Simulation summary

PClF2 (space group P21/m) by r2SCAN+rVV10 → ρ 2.19 g/cc, energy relative to competing phases 47 meV/atom, atomisation energy per atom 3.60 eV/atom
InSCl (space group P21/m) by r2SCAN+rVV10 → ρ 4.11 g/cc, energy relative to competing phases 34 meV/atom, atomisation energy per atom 3.39 eV/atom
CsAuO (space group Cmcm, No. 63) by r2SCAN+rVV10 → ρ 6.58 g/cc, energy relative to competing phases 56 meV/atom, atomisation energy per atom 3.38 eV/atom; vs measured: CsAuO (tetragonal, KAgO type, I-4): density 7.26 g/cm³ (directly measured density)
Sb2O3 (space group P2_1/c, No. 14) by r2SCAN+rVV10 → ρ 5.69 g/cc, atomisation energy per atom 4.25 eV/atom; vs measured: Sb2O3 (phase not stated): density 5.67 g/cm³ (printed as specific gravity), cohesive energy 4.14 eV per atom (heats of formation)
K2PdF6 (space group P-3m1, No. 164) by r2SCAN+rVV10 → ρ 3.94 g/cc, atomisation energy per atom 3.66 eV/atom
KScMo2O8 (space group P-3m1) by DFT-r2SCAN → ρ 3.22 g/cc, energy relative to competing phases -12 meV/atom, atomisation energy per atom 5.82 eV/atom; vs measured: density 3.22 g/cm³ (directly measured density)
ordered BaSe1.5S0.5 (space group Fmm2, No. 42) by r2SCAN+rVV10 → ρ 4.99 g/cc, atomisation energy per atom 4.24 eV/atom
YNi3Be2 (space group Cmmm) by r2SCAN+rVV10 → ρ 6.36 g/cc, energy relative to competing phases 84 meV/atom, atomisation energy per atom 4.84 eV/atom, DOS at the Fermi level 0.56 per eV per atom
Pb2HgBr6 (space group P-1, No. 2) by rev-vdW-DF2 → ρ 6.09 g/cc
NaH (space group P6_3/mmc, No. 194) by DFT-r2SCAN → ρ 1.43 g/cc, energy relative to competing phases 58 meV/atom, atomisation energy per atom 1.94 eV/atom; vs measured: NaH (Fm-3m): cohesive energy 1.98 eV per atom; NaH (rock-salt, Fm-3m): density 1.396 g/cm³
BaN2 (space group C2/c) by r2SCAN+rVV10 → ρ 5.04 g/cc
Ca3As2 (space group Pbcn) by DFT-r2SCAN → ρ 2.99 g/cc, energy relative to competing phases 36 meV/atom, atomisation energy per atom 3.74 eV/atom; vs measured: Ca3As2 (phase not stated): density 3.031 g/cm³ (298 K)
WI4Br2 (space group C2/m, No. 12) by rev-vdW-DF2 → ρ 5.98 g/cc, energy relative to competing phases 4 meV/atom, DOS at the Fermi level 0.05 per eV per atom
MgNiPb (space group Pnma, No. 62) by DFT-r2SCAN → ρ 8.21 g/cc, energy relative to competing phases 36 meV/atom, atomisation energy per atom 3.15 eV/atom, DOS at the Fermi level 0.47 per eV per atom
RbLaNb2O7 (space group Ima2, No. 46) by DFT-PBEsol → ρ 5.27 g/cc
BaGa (space group Cmcm) by DFT-r2SCAN → ρ 4.89 g/cc, atomisation energy per atom 2.88 eV/atom, DOS at the Fermi level 0.831 per eV per atom